Simulation summary

β-SiB3, (120) surface plane | r²SCAN | specific surface energy 2.15 J/m^2
TiNb3SiS4 in I4/mcm, (110) surface plane | r²SCAN | WF 5.40 eV